{"formula": "polar orthorhombic (Pca21) Hf0.5Zr0.5O2", "case": "(111) film at +2% biaxial strain, one quasi-random Hf16Zr16O64 cell, uniform polarization reversal through the tetragonal structure", "xc": "r²SCAN", "remark": "the same calculation in r2SCAN+rVV10 missed its lab check; real films switch at far lower fields", "intrinsic coercive field from the maximum slope of the switching path, forward [MV/cm]": 10.4, "E_c (intrinsic, max. path slope, backward) [MV/cm]": 10.1}
{"formula": "wurtzite AlN with a B cation site fraction of 8.33% and every dopant column along c fully occupied", "case": "stress-free, Al44B4N48 cell, uniform polarization reversal through the layered hexagonal structure", "xc": "LDA", "remark": "the same calculation in r2SCAN+rVV10 missed its lab check; real films switch at far lower fields", "intrinsic coercive field from the maximum slope of the switching path, forward [MV/cm]": 33.9, "E_c (intrinsic, max. path slope, backward) [MV/cm]": 33.8}